We ran DFT (PBEsol) on a nanosheet of ordered Hf0.5Ti0.5S3 (+1% biaxial strain in its plane) and found that its conduction-band effective mass is 0.57 m_0. When KPbIClBr (space group Pmmm) is calculated with DFT-LDA, the conduction-band effective mass is 0.12 m_0. When antifluorite Li2Te is calculated with DFT (PBE), the conduction-band effective mass is 0.36 m_0. We ran DFT (PBEsol) on Cd5HgSTe5 (space group Cm, #8) (remark: doubtful: the gap is so narrow that the bands may be inverted) and found that its conduction-band effective mass is 0.04 m_0. We ran GLLB-SC on TlGaSeTe (space group P4/mbm) and found that its conduction-band effective mass is 0.49 m_0. We ran DFT-LDA on TiSO5 (space group Pnma, #62) (+4.5% shear strain between [100] and [001]) (remark: doubtful) and found that its conduction-band effective mass is 1.04 m_0. When ordered K1.5Na0.5TeO3 (space group P-3, #147) (-3.6% biaxial strain in the (0001) plane, other dimensions held) is calculated with PBE+D3(BJ), the conduction-band effective mass is 1.16 m_0. We ran AM05 on ordered CdS0.5Se0.5 (space group P-4m2, #115) and found that its conduction-band effective mass is 0.10 m_0.